* NbAu3Te4 in Fmm2: r2SCAN+rVV10 compression modulus 35 GPa
* OsBeSi in I4mm: HSE06 hybrid DFT computed energy band gap 1.17 eV
* V6Mg4Ca5O24 in I4122, temperature: 300: r2SCAN+U r²SCAN+U Boltzmann transport lattice thermal conductivity κ_lat along [001] at room temperature 2.76 W/(m·K)
* CuBiO2 in P21/m: Boltzmann equation in r2SCAN+rVV10 fraction of the phonon thermal conductivity carried by interband tunneling at room temperature (r2SCAN BTE) 3.69 %, κL anisotropy (max/min) at room temperature from the r²SCAN phonon BTE 2.06, lattice contribution to the thermal conductivity along the least conducting axis at room temperature, calculated by solving the BTE with the r²SCAN functional 3.34 W/(m·K), mean fractional phonon linewidth at room temperature from r²SCAN Boltzmann transport calculations 3.17 %, r²SCAN+rVV10 κl,avg at room temperature 5.4 W/(m·K)
* Zn2Ir3ReTa2 in Pn-3m, ISPIN = 1: r2SCAN meta-GGA volume per atom 14.9 A^3/atom
* InRh3Mg3 (21-31) in R-3m: r2SCAN meta-GGA surface energy per unit area 1.63 J/m^2
* ScLaSi2O4N2 in C2/c: HSE06 hybrid DFT enthalpy of formation -2.72 eV per atom
* Be12BC5 in P-3m1: GGA-PBEsol shear modulus 210 GPa, Young's modulus E 463 GPa
* OsTe2 in Pnnm, temperature: 300, bands: hse06, carriers: electrons, doping: 19: perturbation theory (r2SCAN) high-frequency dielectric constant used as input to AMSET 16.3
* LiBaTe2 in P4/nmm: r2SCAN+rVV10 minimum plasma energy over polarizations 0.08 eV, principal plasma energy ratio ħω_p,mid/ħω_p,max 1, solar absorptance of a flat surface 54 %, light transmittance τv of a layer of thickness 10 nm under daylight illumination 90 %, localized surface plasmon resonance quality factor −ε1/ε2 at 633 nm 0.00, optical reflectivity at a wavelength of 633 nm 39 %
* 3R-InCuO2: r2SCAN+rVV10 enthalpy of formation -1.36 eV per atom
* SnTiF6 (110) in P1: r2SCAN meta-GGA surface energy per unit area 0.22 J/m^2